r²SCAN gives MgHfZn17 in R3m an interband ε2 (3 eV) of 22 and an interband ε2 (5 eV) of 4.0.
r²SCAN predicts that MgNiGe2 in P4/nmm has an interband ε2 (3 eV) of 17 and an interband ε2 (5 eV) of 10.
r2SCAN+rVV10 predicts that PbSn2As2 in R-3m has an interband ε2 (0.5 eV) of 26, an interband ε2 (0.75 eV) of 26, an interband ε2 (1 eV) of 36, an interband ε2 (1.25 eV) of 57, an interband ε2 (1.5 eV) of 71 and an interband ε2 (2 eV) of 56.
r²SCAN predicts that Mg2Ag2Al in Immm has an interband ε2 (0.5 eV) of 60, an interband ε2 (0.75 eV) of 53, an interband ε2 (1 eV) of 30, an interband ε2 (1.25 eV) of 21, an interband ε2 (1.5 eV) of 15 and an interband ε2 (2 eV) of 16.